Crystal; Space group; System; Functional; Remark; Result
Hf3Ta3Al6C10; #164; lattice fixed to that of Hf3Zr3Al6C10; PBEsol; -; "mean distance to the nearest neighbour 2.125 Å; mean distance from the Ta site to its 6 nearest neighbours 2.317 Å"
ZnSe; #216; lattice fixed to that of ZnS; PBEsol; -; "mean distance to the nearest neighbour 2.317 Å; mean distance from the Se site to its 4 nearest neighbours 2.317 Å"
TiCl4; #13; lattice fixed to that of HfCl4; PBE+D3(BJ); -; "mean distance to the nearest neighbour 2.271 Å; mean distance from the Ti site to its 6 nearest neighbours 2.387 Å"
Sc3AlIn2N6; #157; lattice fixed to that of Ga3AlIn2N6; PBEsol; -; "mean distance to the nearest neighbour 1.947 Å; mean distance from the Sc site to its 4 nearest neighbours 2.014 Å"
Ti4NbN5; I4/m; +3% biaxial strain in the (001) plane, other dimensions held; r2SCAN; -; "mean distance to the nearest neighbour 2.141 Å; shortest distance from Ti to its first shell of neighbours 2.141 Å; longest distance from Ti to its first shell of neighbours 2.258 Å"
Nb2CAs MAX phase; -; under biaxial strain of +1.5% in the (0001) plane, other dimensions fixed; r2SCAN; -; "mean distance to the nearest neighbour 2.365 Å; shortest distance from As to its first shell of neighbours 2.699 Å; longest distance from As to its first shell of neighbours 2.699 Å"
Mg2GeTiO6; #9; lattice fixed to that of Mg2GeSiO6; r2SCAN; -; "mean distance to the nearest neighbour 1.795 Å; mean distance from the Ti site to its 4 nearest neighbours 1.800 Å"
Zr2W3N5; I4/mmm; on the lattice of Zr2Nb3N5; PBEsol; -; "mean distance to the nearest neighbour 2.173 Å; mean distance from the W site to its 6 nearest neighbours 2.214 Å"
ordered Sn0.1Si0.4Ge0.5; #119; under biaxial strain of -3.6% in the (001) plane, other dimensions fixed; PBE; -; "mean distance to the nearest neighbour 2.398 Å; shortest distance from Ge to its first shell of neighbours 2.373 Å; longest distance from Ge to its first shell of neighbours 2.563 Å"
CaGaGeH; #156; under biaxial strain of +2% in the (0001) plane, other dimensions fixed; PBE; doubtful; mean distance to the nearest neighbour 2.127 Å
ScN; #186; lattice fixed to that of InN; PBE; -; "mean distance to the nearest neighbour 2.174 Å; mean distance from the Sc site to its 4 nearest neighbours 2.187 Å"
Hf4AlN3; #194; under biaxial strain of +1% in the (0001) plane, other dimensions fixed; PBEsol; -; "mean distance to the nearest neighbour 2.326 Å; shortest distance from Hf to its first shell of neighbours 2.225 Å; longest distance from Hf to its first shell of neighbours 2.280 Å"
CaMnF2I2; #166; lattice fixed to that of CaHgF2I2; PBE; -; "mean distance to the nearest neighbour 2.333 Å; mean distance from the Mn site to its 2 nearest neighbours 2.566 Å"
Cs2IBr; Fm-3m; +1.6% biaxial strain in the (001) plane, other dimensions held; PBEsol; -; "mean distance to the nearest neighbour 3.847 Å; shortest distance from I to its first shell of neighbours 3.847 Å; longest distance from I to its first shell of neighbours 3.847 Å"
ordered In0.5Ga0.5Se; #160; under biaxial strain of +2% in the (0001) plane, other dimensions fixed; PBE+D3(BJ); -; "mean distance to the nearest neighbour 2.590 Å; shortest distance from In to its first shell of neighbours 2.626 Å; longest distance from In to its first shell of neighbours 2.645 Å"
CuFeOS; #156; lattice fixed to that of CuFeOSe; PBE; -; "mean distance to the nearest neighbour 2.134 Å; mean distance from the S site to its 4 nearest neighbours 2.275 Å"
SnSi4C5; R3m; +3% biaxial strain in the (0001) plane, other dimensions held; PBEsol; -; "mean distance to the nearest neighbour 1.921 Å; shortest distance from Si to its first shell of neighbours 1.867 Å; longest distance from Si to its first shell of neighbours 1.984 Å"
ordered Hf0.75Zr0.25Se2; -; 2D slab, strained +2.25% along both in-plane axes; PBE; -; "mean distance to the nearest neighbour 2.704 Å; height between the outermost atoms 3.076 Å; shortest distance from Hf to its first shell of neighbours 2.702 Å; longest distance from Hf to its first shell of neighbours 2.706 Å"
InCu7O4; #12; under biaxial strain of +2.25% in the (001) plane, other dimensions fixed; r2SCAN; -; "mean distance to the nearest neighbour 1.914 Å; shortest distance from O to its first shell of neighbours 1.835 Å; longest distance from O to its first shell of neighbours 1.885 Å"
LiHg6Cd; #123; lattice fixed to that of LiAu6Cd; PBEsol; -; "mean distance to the nearest neighbour 2.819 Å; mean distance from the Hg site to its 12 nearest neighbours 2.867 Å"
wurtzite GaSb; P63mc; +2.25% shear strain between [1-100] and [11-20]; PBEsol; -; "mean distance to the nearest neighbour 2.635 Å; shortest distance from Sb to its first shell of neighbours 2.635 Å; longest distance from Sb to its first shell of neighbours 2.654 Å"
Fe7Pd; #65; +2% strain along [100], no Poisson relaxation; PBE; -; "mean distance to the nearest neighbour 2.477 Å; shortest distance from Pd to its first shell of neighbours 2.555 Å; longest distance from Pd to its first shell of neighbours 3.025 Å"
SnCdO2; #129; lattice fixed to that of SnGeO2; rev-vdW-DF2; -; "mean distance to the nearest neighbour 2.165 Å; mean distance from the Cd site to its 4 nearest neighbours 2.248 Å"
TlSe-type KInS2; -; lattice fixed to that of TlInS2; r2SCAN; -; "mean distance to the nearest neighbour 2.712 Å; mean distance from the K site to its 10 nearest neighbours 3.382 Å"